Relaxed structures from a DFT study of these cases:
- cleavage on the (10-10) plane of Zr (P63/mmc)
- the (10-10) surface of Zr (P63/mmc); cut between atomic planes 1.87 Å apart

They can include metastable forms, forms that only their symmetry keeps from distorting, and reference structures, such as a clean host or a free molecule. Many lattices were held, and may come from another functional. Learned potentials proposed many of the starting structures, and made any amorphous part.

A slab (12 Zr atoms), relaxed in r2SCAN with the first 4 atoms held:
12
Lattice="3.2463 0 0 0 5.1526 0 0 0 27.5" pbc="T T F"
Zr 0 3.864 11.873
Zr 1.623 1.288 12.81
Zr 1.623 3.864 14.684
Zr 0 1.288 15.621
Zr 0 3.864 6.37
Zr 1.623 1.288 7.247
Zr 1.623 3.864 9.068
Zr 0 1.288 10.013
Zr 0 3.864 17.481
Zr 1.623 1.288 18.426
Zr 1.623 3.864 20.247
Zr 0 1.288 21.124

A slab (12 Zr atoms), relaxed in r2SCAN with the first 2 atoms held:
12
Lattice="3.2463 0 0 0 5.1526 0 0 0 30.3" pbc="T T F"
Zr 1.623 3.864 14.684
Zr 0 1.288 15.621
Zr 0 3.864 7.262
Zr 1.623 3.864 9.525
Zr 0 1.288 9.658
Zr 0 3.864 12.041
Zr 1.623 1.288 12.668
Zr 0 3.864 17.637
Zr 1.623 1.288 18.265
Zr 1.623 3.864 20.648
Zr 0 1.288 20.781
Zr 1.623 1.288 23.043

A slab (12 Zr atoms), relaxed in r2SCAN with the first 2 atoms held:
12
Lattice="3.2463 0 0 0 5.1526 0 0 0 28.4" pbc="T T F"
Zr 0 3.864 13.747
Zr 1.623 1.288 14.684
Zr 0 1.288 6.51
Zr 0 3.864 8.153
Zr 1.623 1.288 9.043
Zr 1.623 3.864 10.893
Zr 0 1.288 11.885
Zr 1.623 3.864 16.546
Zr 0 1.288 17.538
Zr 0 3.864 19.388
Zr 1.623 1.288 20.278
Zr 1.623 3.864 21.921

A slab (12 Zr atoms, net moment 2.1 μB), relaxed in r2SCAN with the first 4 atoms held:
12
Lattice="3.2463 0 0 0 5.1526 0 0 0 27.5" pbc="T T F"
Zr 0 3.864 11.873
Zr 1.623 1.288 12.81
Zr 1.623 3.864 14.684
Zr 0 1.288 15.621
Zr 3.243 3.865 6.365
Zr 1.617 1.286 7.249
Zr 1.622 3.863 9.059
Zr 3.244 1.286 10.014
Zr 0.008 3.862 17.48
Zr 1.628 1.291 18.435
Zr 1.635 3.879 20.246
Zr 0.009 1.328 21.13

A slab (24 Zr atoms, net moment 4.2 μB), relaxed in r2SCAN with the first 8 atoms held:
24
Lattice="3.2463 -5.1526 0 3.2463 5.1526 0 0 0 27.5" pbc="T T F"
Zr 3.246 -1.288 11.873
Zr 3.246 3.864 11.873
Zr 1.623 1.288 12.81
Zr 4.869 1.288 12.81
Zr 1.623 -1.288 14.684
Zr 4.869 -1.288 14.684
Zr 3.246 -3.864 15.621
Zr 3.246 1.288 15.621
Zr 3.246 -1.288 6.366
Zr 3.246 3.864 6.366
Zr 1.623 1.288 7.248
Zr 4.869 1.288 7.248
Zr 1.623 -1.288 9.063
Zr 4.869 -1.288 9.063
Zr 3.246 -3.864 10.013
Zr 3.246 1.288 10.013
Zr 3.246 -1.288 17.481
Zr 3.246 3.864 17.481
Zr 1.623 1.288 18.431
Zr 4.869 1.288 18.431
Zr 1.623 -1.288 20.246
Zr 4.869 -1.288 20.246
Zr 3.246 -3.864 21.128
Zr 3.246 1.288 21.128

A slab (24 Zr atoms), relaxed in r2SCAN with the first 8 atoms held:
24
Lattice="3.2463 -5.1526 0 3.2463 5.1526 0 0 0 27.5" pbc="T T F"
Zr 3.25 -1.288 11.876
Zr 3.25 3.864 11.876
Zr 1.627 1.288 12.813
Zr 4.873 1.288 12.813
Zr 1.627 -1.288 14.687
Zr 4.873 -1.288 14.687
Zr 3.25 -3.865 15.624
Zr 3.25 1.288 15.624
Zr 3.353 -1.284 6.381
Zr 3.108 3.871 6.365
Zr 1.598 1.263 7.229
Zr 4.843 1.316 7.228
Zr 1.623 -1.288 9.075
Zr 4.877 -1.289 9.091
Zr 3.245 -3.863 10.004
Zr 3.244 1.284 10.004
Zr 3.256 -1.284 17.495
Zr 3.256 3.863 17.496
Zr 1.623 1.288 18.409
Zr 4.877 1.288 18.425
Zr 1.657 -1.317 20.271
Zr 4.902 -1.263 20.271
Zr 3.392 -3.872 21.135
Zr 3.147 1.284 21.119
